First-principles data

monoclinic Hg2Cd2SeS3 in No. 5 | DFT-PBEsol | transverse speed of sound in a polycrystal 1.580 km/s | elastic Debye temperature 179.4 K
monoclinic ThLi2Cs2O4 in No. 12 | DFT-PBEsol | transverse speed of sound in a polycrystal 1.942 km/s | elastic Debye temperature 251.3 K
orthorhombic CuCs2Fr2Br3 in No. 65 | BLYP+SOC | transverse speed of sound in a polycrystal 1.065 km/s | elastic Debye temperature 91.84 K
rhombohedral SbAsP6 in No. 146 | DFT-PBEsol | transverse speed of sound in a polycrystal 2.109 km/s | elastic Debye temperature 256.1 K
monoclinic Be2Cs2BrCl5 in No. 8 | DFT-PBEsol | transverse speed of sound in a polycrystal 1.300 km/s | elastic Debye temperature 141.1 K
cubic PbCd3Se4 in No. 221 | DFT-PBEsol | transverse speed of sound in a polycrystal 1.953 km/s | elastic Debye temperature 226.0 K
monoclinic AuAg3CsRbSb2 in No. 8 | DFT-PBEsol | transverse speed of sound in a polycrystal 1.076 km/s | elastic Debye temperature 109.2 K
orthorhombic Bi2MgBa2 in No. 36 | DFT-PBEsol | transverse speed of sound in a polycrystal 1.603 km/s | elastic Debye temperature 156.6 K
orthorhombic Zn2Pd3CdMg2 in No. 71 | PET-MAD-S 1.6 (machine-learned potential) | transverse speed of sound in a polycrystal 2.145 km/s | elastic Debye temperature 285.9 K
monoclinic Sn4Ca4Sr3Ba in No. 6 | DFT-PBEsol | transverse speed of sound in a polycrystal 2.198 km/s | elastic Debye temperature 222.9 K
monoclinic ZnHgCd2Te4 in No. 6 | Stillinger-Weber (force field) | transverse speed of sound in a polycrystal 1.719 km/s | elastic Debye temperature 179.6 K
trigonal Nb3K2RbO9 in No. 156 | PET-MAD-S 1.6 (machine-learned potential) | transverse speed of sound in a polycrystal 2.664 km/s | elastic Debye temperature 376.1 K
cubic Pb3SnTe4 in No. 221 | PET-OMAD-S (machine-learned potential) | transverse speed of sound in a polycrystal 1.629 km/s | elastic Debye temperature 169.0 K
tetragonal InTlTeS4 in No. 82 | DFT-PBEsol | transverse speed of sound in a polycrystal 1.528 km/s | elastic Debye temperature 170.1 K
hexagonal GaAl3Ag6Sr2 in No. 187 | MACE-MPA-0 (machine-learned potential) | transverse speed of sound in a polycrystal 1.975 km/s | elastic Debye temperature 236.3 K
orthorhombic Pb3SnCo2 in No. 42 | DFT-PBEsol | transverse speed of sound in a polycrystal 1.845 km/s | elastic Debye temperature 228.0 K